Formula, Space group, Method, Surface energy per unit area [J/m²]
ordered Cd0.5Zn0.5Te0.75Se0.25 (3 0 -1) surface, "C2, #5", r2SCAN meta-GGA, 0.30
tetragonal pentavanadium trisilicide (3 0 1) surface, -, r2SCAN meta-GGA, 2.73
Sr3Ga3Ge2TaO14 (20-21) surface, "P321, #150", r2SCAN meta-GGA, 1.23
β-niobium subcarbide (11-22) surface, -, r2SCAN meta-GGA, 2.92